DFT results

HfZrNbN3 (I4mm), (110)-oriented surface, film thickness 6.7 Å; PET-OMat-S (machine-learned potential); E_surf: 1.1 J m⁻²
Si4C (I-4m2), (100)-oriented surface, film thickness 5.3 Å; r2SCAN meta-GGA (remark: doubtful: it includes the strain energy of another functional's geometry); E_surf: 1.5 J m⁻²
BaTl2 (P63/mmc), (10-10)-oriented surface, film thickness 4.5 Å; DFT (PBEsol); E_surf: 0.7 J m⁻²
TiNiSi2 (Pmn21), (100) surface, 9.5 Å film; RPBE (remark: doubtful: it includes the strain energy of another functional's geometry); E_surf: 1.1 J m⁻²